DFT results

beta-tridymite SiO2 [P63/mmc], -1.6% biaxial strain in the (10-10) plane by r²SCAN (remark: doubtful) -> hole effective mass mh* harmonically averaged over directions 1.504 mₑ, E_strain 6.949 meV atom⁻¹